Compound  Space group  System  Method  Calculated band gap Eg [eV]
monoclinic F2MnS6  No. 12  -3.6% biaxial strain in the (010) plane, other dimensions held  HSE06  2.22
cubic N12P6SZn4  No. 217  -  HSE06  5.85
orthorhombic ordered HgSe0.125Te0.875  No. 25  +2.4% biaxial strain in the (001) plane  HSEsol  0.00
hexagonal CoHf3SSeTi3  No. 174  +0.8% biaxial strain in the (0001) plane  HISS+SOC  0.00